With r²SCAN, we obtain for W_Cu at the Al-terminated θ-CuAl2(001)/N-terminated WC-type TaN(0001) coincidence interface (solute coverage 1 atom per 1.08 nm², 3:15 coincidence cell, 15° rotation, TaN strained 0.1% and -3.7%) (remark: not checked against measurements; an idealized interface, with no sites tried inside the TaN) a minimum segregation energy over all sites, relative to a substitutional site in bulk CuAl2 (negative if bound) of -1.26 eV.